Calculated properties

Within DD-r2SCAN, Rh substituting for Hf (Rh_{Hf}) in monoclinic HfO2 (space group P21/c, #14) (net spin 1 μB at charge -2 and 0 μB at charge -3, in a metastable form at charge -2) is found to have a generalised configuration coordinate offset ΔQ between the -2 and -3 charge states of 2.81 amu^½ Å and a maximum atomic displacement between charge states -2 and -3 of 0.21 Å.